rock-salt LiI by DFT-LDA => electron band mass 0.56 mₑ
Li4AgBr5 in R-3m, cell parameters taken from Li4AgCl5 by GGA-PBE => electron band mass 0.47 mₑ
AsNbS4 in I-4 by PBE+D3(BJ) => electron band mass 0.86 mₑ
Ta2O5 in Pbam, +1.2% shear, axes [100] and [010] by GGA-PBEsol => electron band mass 0.69 mₑ
ordered InGa0.5Al0.5O3 in Cm by GGA-PBEsol => electron band mass 0.21 mₑ
Zn3P2O8 in C2/c by vdW-DF2 => electron band mass 0.43 mₑ
Hf3GeO8 in Cmmm, at 6 GPa by GGA-PBEsol => electron band mass 0.73 mₑ
Pb4Nb2O9 in P-3m1 by GGA-PBE => electron band mass 0.67 mₑ
BiIn3O6 in R3, biaxially strained by +1% in the (0001) plane by DFT-LDA => electron band mass 0.78 mₑ
paraelectric LiNbO3, at 6 GPa by DFT-LDA => electron band mass 0.59 mₑ
KPb2O6I in Fm-3m by r²SCAN => electron band mass 0.41 mₑ
HfGeO4 in Cmmm, biaxially strained by +2% in the (001) plane, cell otherwise fixed by LAK => electron band mass 0.36 mₑ
beta-LiAlH4, +2% strain applied along the [001] axis by PBE+D3(BJ) => electron band mass 0.51 mₑ
Al8Se5S3 in Pm, +0.8% biaxial strain in the (001) plane by optB88-vdW => electron band mass 0.48 mₑ
ScCu2InO4 in C2/m, +0.75% strain applied along the [001] axis by GLLB-SC => electron band mass 0.52 mₑ
ordered Sn1.5Ge1.5N4 in P-6 by GGA-PBEsol (remark: doubtful: the differences between the cells may be largely numerical noise or rounding) => electron band mass 0.16 mₑ